First-principles data

When F5 Rb1 U1 (space group P21/c) is calculated with r2SCAN+U, the valence-band effective DOS at 300 K is 1.2e+21 per cm³ and the splitting between the top valence band and the next same-spin band is 0.00 eV.
When B5 Co1 La1 O10 (space group P21/c) is calculated with r2SCAN+U, the number of 2p electrons per boron atom in filled states is 1.1, the DOS-weighted average of E − E_VBM over occupied B 2p states is -5.70 eV, the number of 2p electrons per oxygen atom in filled states is 4.9 and the DOS-weighted average of E − E_VBM over occupied O 2p states is -3.53 eV.
We ran r²SCAN on Sc11Nb3O24 (space group P1) and found that its mean Bader charge on scandium atoms is 2.12 e, its mean Bader charge on niobium atoms is 2.89 e and its mean Bader charge on oxygen atoms is -1.33 e.
We ran r2SCAN+rVV10 shifted to the HSE06 gap on Pu2 Rb3 Se6 Y1 (space group C2/m) and found that its RI (λ = 589 nm, ⊥ ab plane) is 2.14, its n_a(589 nm) is 2.33 and its index of refraction for b-polarized light (589 nm) is 2.37.